Computed values

Calculations on monoclinic Al2Zn3Sb2Te3 [C2] with r2SCAN+rVV10 yield a static relative permittivity ε_r screening a point charge of 11.2.